Simulation summary

With r2SCAN shifted to the HSE06 gap, we obtain for RbEuP$_{4}$O$_{12}$ (No. 14) a refractive index at long wavelengths of 1.58, an electronic permittivity of 2.49, a refractive index at 589 nm of 1.59, a birefringence at long wavelengths of 0.024, a birefringence at 589 nm of 0.029 and a Abbe number of 51.
Calculations on TlTmGeCl$_{6}$ (No. 149) with r2SCAN+rVV10 shifted to the HSE06 gap yield a refractive index at long wavelengths of 1.92, an electronic permittivity of 3.68, a refractive index at 589 nm of 1.98, a birefringence at long wavelengths of 0.030, a birefringence at 589 nm of 0.035 and a Abbe number of 22.
Calculations on HoBiBr$_{6}$ (No. 5) with r2SCAN+rVV10 shifted to the HSE06 gap yield a refractive index at long wavelengths of 2.08, an electronic permittivity of 4.31, a refractive index at 589 nm of 2.16, a birefringence at long wavelengths of 0.054, a birefringence at 589 nm of 0.064 and a Abbe number of 16.
With r2SCAN shifted to the HSE06 gap, we obtain for K$_{2}$Pb(SeO$_{3}$)$_{2}$ (No. 166) a refractive index at long wavelengths of 1.84, an electronic permittivity of 3.37, a refractive index at 589 nm of 1.88, a birefringence at long wavelengths of 0.123, a birefringence at 589 nm of 0.134 and a Abbe number of 29.
Calculations on LaTcO$_{4}$Cl (No. 12) with r2SCAN shifted to the HSE06 gap yield a refractive index at long wavelengths of 1.96, an electronic permittivity of 3.83, a refractive index at 589 nm of 1.99, a birefringence at long wavelengths of 0.160, a birefringence at 589 nm of 0.193 and an onset of direct absorption at 1 per μm of 1.96 eV.
Calculations on NaErO$_{2}$ (No. 15) with r2SCAN shifted to the HSE06 gap yield a refractive index at long wavelengths of 1.81, an electronic permittivity of 3.28, a refractive index at 589 nm of 1.84, a birefringence at long wavelengths of 0.051, a birefringence at 589 nm of 0.054 and a Abbe number of 43.
Calculations on Ag$_{2}$CdCl$_{4}$ (No. 121) with r2SCAN+rVV10 shifted to the HSE06 gap yield a refractive index at long wavelengths of 1.84, an electronic permittivity of 3.37, a refractive index at 589 nm of 1.88, a birefringence at long wavelengths of 0.042, a birefringence at 589 nm of 0.045 and a Abbe number of 25.
Calculations on La$_{2}$Ti$_{3}$O$_{9}$ (No. 4) with r2SCAN shifted to the HSE06 gap yield a refractive index at long wavelengths of 2.03, an electronic permittivity of 4.13, a refractive index at 589 nm of 2.08, a birefringence at long wavelengths of 0.089, a birefringence at 589 nm of 0.097 and a Abbe number of 31.